Ta$_4$N$_5$ (I4/m, #87), migration of the vanadium interstitial
functional: r2SCAN meta-GGA
Bader charge of V (in the lowest state): 1.45 e
magnetic moment of V (in the lowest state): 1.73 μB
relaxation volume (in the lowest state): 4.1 Å³
shortest V-N distance (in the lowest state): 2.16 Å

IrSi (Pnma, #62), vanadium atom occupying a Si lattice site
functional: r2SCAN meta-GGA
Bader charge of V: 1.37 e
magnetic moment of V: 0 μB
relaxation volume: 2.7 Å³
shortest V-Ir distance: 2.38 Å
shortest V-Si distance: 2.77 Å